Within MS2, ceria (CeO2) (Fm-3m) (+1.5% biaxial strain in the (001) plane, other dimensions held) is found to have an energy relative to the unstrained cell of 7.595 meV/atom and a mean in-plane stress, positive in tension of 6.600 GPa. Within optB88-vdW, ordered Sn₀.₂₅Si₀.₇₅ (P4̄m2) (under biaxial strain of +1.5% in the (001) plane, other dimensions fixed) is found to have an energy relative to the unstrained cell of 5.238 meV/atom and a mean in-plane stress, positive in tension of 2.169 GPa. cubic Na₃SbSe₄ (I4̄3m) (+0.5% (001) biaxial strain) was studied in r2SCAN, where its energy relative to the unstrained cell equals 0.113 meV/atom and its mean in-plane stress, positive in tension equals 0.189 GPa. GeSi3 (P-4m2) (-1.6% biaxial strain in the (001) plane) was studied in r2SCAN, where its energy relative to the unstrained cell equals 5.976 meV/atom and its mean in-plane stress, positive in tension equals -2.935 GPa. Within MACE-MPA-0 (machine-learned potential), B2 TiRu (Pm-3m) (-0.5% biaxial strain in the (001) plane) is found to have an energy relative to the unstrained cell of 1.061 meV/atom and a mean in-plane stress, positive in tension of -2.342 GPa. zinc-blende BN (+1% (001) biaxial strain) was studied in PBEsol+D3(BJ), where its energy relative to the unstrained cell equals 3.179 meV/atom and its mean in-plane stress, positive in tension equals 8.635 GPa. Within CHGNet 0.3.0 (machine-learned potential), rock-salt BaS (Fm-3m) (-0.8% biaxial strain in the (110) plane) is found to have an energy relative to the unstrained cell of 0.647 meV/atom and a mean in-plane stress, positive in tension of -0.407 GPa. ZnO (F-43m) (+2.4% biaxial strain in the (001) plane, other dimensions held) was studied in PBEsol, where its energy relative to the unstrained cell equals 11.62 meV/atom and its mean in-plane stress, positive in tension equals 6.534 GPa. cubic CdSe (F4̄3m) (+1.6% (001) biaxial strain) was studied in MACE-MPA-0 (machine-learned potential), where its energy relative to the unstrained cell equals 1.539 meV/atom and its mean in-plane stress, positive in tension equals 0.508 GPa. Within MACE-MPA-0 (machine-learned potential), Be (P6₃/mmc) (under biaxial strain of +1.5% in the (101̄0) plane, other dimensions fixed) is found to have an energy relative to the unstrained cell of 4.308 meV/atom and a mean in-plane stress, positive in tension of 5.587 GPa. Within r²SCAN+rVV10, delta-HAlO₂ (Pmn2₁) (+3% (001) biaxial strain) is found to have an energy relative to the unstrained cell of 15.44 meV/atom and a mean in-plane stress, positive in tension of 11.58 GPa. Zn₂SrSb₂ (P3̄m1) (under biaxial strain of +4.5% in the (0001) plane, other dimensions fixed) was studied in PBEsol, where its energy relative to the unstrained cell equals 36.60 meV/atom and its mean in-plane stress, positive in tension equals 4.375 GPa. B₂NP (P3m1) (-1.5% (0001) biaxial strain) was studied in PET-OMat-S (machine-learned potential), where its energy relative to the unstrained cell equals 5.792 meV/atom and its mean in-plane stress, positive in tension equals -7.197 GPa. zinc-blende ZnS (F4̄3m) (uniaxial [111] strain of -2.4%) was studied in PW91, where its energy relative to the unstrained cell equals 4.402 meV/atom and its uniaxial stress, positive in tension equals -2.768 GPa. Within vdW-DF-C09, Al₂NP (R3m) (-1.6% (0001) biaxial strain) is found to have an energy relative to the unstrained cell of 4.918 meV/atom and a mean in-plane stress, positive in tension of -3.418 GPa. wurtzite SiC (+0.5% (101̄0) biaxial strain) was studied in PBE, where its energy relative to the unstrained cell equals 0.598 meV/atom and its mean in-plane stress, positive in tension equals 2.652 GPa.